First-principles data

Mg3BiN (Pm-3m), Bi vacancy; HSE06; (+3/+2) defect level above the top of the valence band 0.01 eV; (+3/+2) defect level below the bottom of the conduction band 1.26 eV; (+2/+1) defect level above the top of the valence band 0.37 eV; (+2/+1) defect level below the bottom of the conduction band 0.89 eV; (+1/0) defect level above the top of the valence band 1.26 eV; (+1/0) defect level below the bottom of the conduction band 0.00 eV
orthorhombic SnBaS3 (No. 62), S(i) defect, at the defect's most favorable μ limit; r2SCAN+rVV10 with HSE06 band edges; formation energy at the VBM for charge state +2 0.44 eV; formation energy at the VBM for charge state +1 0.73 eV; formation energy at the VBM for charge state 0 1.61 eV
tetragonal CaSr4O5 (No. 87), Vac(O) defect, 2b site (0, 0, 0.5); HSE06 (remark: further charges may be stable); (+2/+1) defect level above the top of the valence band 2.42 eV; (+2/+1) defect level below the bottom of the conduction band 2.47 eV; (+1/0) defect level above the top of the valence band 3.90 eV; (+1/0) defect level below the bottom of the conduction band 0.99 eV
Ba3(BO3)P (P63/mmc), K on Ba's site, site 4f at 1/3 2/3 0.6; HSE06 (remark: further charges may be stable); (0/-1) defect level above the top of the valence band 0.05 eV; (0/-1) defect level below the bottom of the conduction band 2.22 eV
monoclinic PbOHCl (No. 12), self-trapped hole polaron; r2SCAN+rVV10; energy gain of the trapped state over the delocalized state 0.28 eV; energy level above the valence band maximum 1.07 eV; energy cost of the lattice distortion 0.79 eV; hopping energy barrier E_hop 0.12 eV
rhombohedral Bi10Te3 (No. 166); r2SCAN+rVV10; density of states at the Fermi level with spin-orbit coupling 0.05 per eV per atom
monoclinic CuBSeS(221) surface (No. 9), CuS termination above CuB2SeS, from the bulk band edges; HSE06; E_vac − E_CBM 3.28 eV
monoclinic CuYSe2 (No. 10), Y(i) defect, at the defect's most favorable μ limit; r2SCAN with HSE06 band edges; formation energy at the VBM for charge state +3 0.69 eV; formation energy at the VBM for charge state +1 3.16 eV; formation energy at the VBM for charge state 0 4.74 eV
MgBr2 (P-3m1), (10-10) surface, ending in Br over Mg, from the bulk band edges; HSE06; E_vac − E_CBM 2.67 eV
alpha-Al2O3, Zr(Al)-C(Al); HSE06 (remark: C_Al–Zr_Al(-3) has rearranged away from the named sites; the host may rearrange around C_Al–Zr_Al(-3)); net magnetic moment of the defect with charge -3 1 μ_B
CsSbPo2 (P21/c), Sr on Cs's site; HSE06; (+1/0) defect level above the top of the valence band 0.75 eV; (+1/0) defect level below the bottom of the conduction band 0.00 eV
AgTi4(PO4)6 (P-1), (100) surface, ending in AgO (out of AgO2) over O, from the bulk band edges; r2SCAN; E_vac − E_CBM 7.40 eV
cubic TaYBa2O6, Vac(O) defect; r2SCAN with HSE06 band edges (remark: further charges may be stable; The perfect crystal gains by a distortion that a defect or a carrier set off in another calculation, so it is probably unstable at 0 K, and these numbers are for the undistorted form); (+2/+1) defect level above the top of the valence band 3.34 eV; (+2/+1) defect level below the bottom of the conduction band 1.63 eV; (+1/0) defect level above the top of the valence band 4.19 eV; (+1/0) defect level below the bottom of the conduction band 0.77 eV
perovskite CrYO3(001) surface, 2 O termination above O; r2SCAN+U; surface energy per unit area 1.82 J/m²
Cu3PS4 (Pmn21), Cd on Cu's site, site 2a at 0 0.15 0; r2SCAN with HSE06 band edges; number of singly occupied orbitals in the +1 charge state 0.00; number of singly occupied orbitals in the 0 charge state 1
tetragonal Zn4CdSe5 (No. 119), Vac(Cd) defect; r2SCAN with HSE06 band edges; (-1/-2) defect level above the top of the valence band 0.94 eV; (-1/-2) defect level below the bottom of the conduction band 1.17 eV
monoclinic ZrHfO4 (No. 7), Y(Hf)-Ga(Hf), ordered alloy phase; HSE06 (remark: the host may rearrange around Ga_Hf–Y_Hf(0)); E_bind (positive if bound) for neutral defects 0.60 eV
AlScO3 perovskite (No. 62), Vac(Al)^{×} defect, aluminum-rich environment; r2SCAN; formation energy before relaxation 14.38 eV; total magnetic moment change ΔM 1 μ_B
tetragonal Fe2KRbP2 (No. 99); r2SCAN+rVV10; mean atomic volume 27.3 Å³/atom
In2O3 (Ia-3), Fe migration by the interstitial mechanism, bixbyite, charge +2, unpaired electrons: 4; HSE06; 3D migration energy barrier Em 0.62 eV
Al2SbAs (I-42d), Ni on Al's site, in the growth that favours it most; r2SCAN+rVV10 with HSE06 band edges; formation energy at the VBM for charge state +2 2.74 eV; formation energy at the VBM for charge state +1 2.31 eV; formation energy at the VBM for charge state 0 2.35 eV; formation energy at the VBM for charge state -1 3.00 eV; formation energy at the VBM for charge state -2 4.67 eV; formation energy at the VBM for charge state -3 7.02 eV
tetragonal In5AgSe8 (No. 111), Vac(Se) defect, Wyckoff 4n, x = 0.28, y = 0.28, z = 0.88; r2SCAN+rVV10 with HSE06 band edges; ZPL of the conduction-band-to-defect transition (initial charge state +1) 1.03 eV; reorganization energy for electron capture by the q = +1 defect 0.14 eV; emission maximum assuming radiative electron capture by a center of charge +1 0.89 eV; PL band width W(300 K) for electron capture by the +1 state 0.20 eV
tetragonal Fe2ZrSi2(001) surface (No. 139), a half-occupied layer of Zr termination above Si; r2SCAN; outward displacement of the outermost Zr atoms relative to the slab centre -0.45 Å
orthorhombic Sc2GeS4(001) surface (No. 62), Ge termination above S and S; r2SCAN; surface energy per unit area 0.43 J/m²
Ga0.367Al0.633N (No. 186), random mixed crystal; r2SCAN; enthalpy of formation -1.27 eV/atom
orthorhombic ZrCuKSe3 (No. 63), Al(Zr) defect, at the defect's most favorable μ limit; r2SCAN with HSE06 band edges; defect formation energy with EF halfway between the VBM and CBM 0.64 eV
NiGa2S4 (P-3m1); HSE06; calculated single-layer band gap 2.25 eV
ω-Zr (No. 191), vacancy-mediated Zr self-diffusion, path: the easiest that leads in all three directions; r2SCAN on a learned potential's paths; migration energy for three-dimensional diffusion 0.36 eV
calcite-type ScBO3, Vac(O) defect, at the defect's most favorable μ limit; r2SCAN with HSE06 band edges; formation energy at the VBM for charge state +2 -4.71 eV; formation energy at the VBM for charge state +1 -1.12 eV; formation energy at the VBM for charge state 0 2.48 eV; formation energy at the VBM for charge state -1 8.15 eV; formation energy at the VBM for charge state -2 14.08 eV; formation energy at the VBM for charge state -3 20.45 eV
Ag2In2Se3S (C2), Sn on In's site; DD-RSH-CAM; (+1/0) defect level above the top of the valence band 1.54 eV; (+1/0) defect level below the bottom of the conduction band 0.01 eV
monoclinic SnHfCa2N4(10-1) surface (No. 10), CaHfN2 termination above N, from the bulk band edges; r2SCAN; ionization potential (IP) 3.70 eV
MoS1.778Se0.222 (No. 194), random mixed crystal; r2SCAN+rVV10; enthalpy of formation -0.96 eV/atom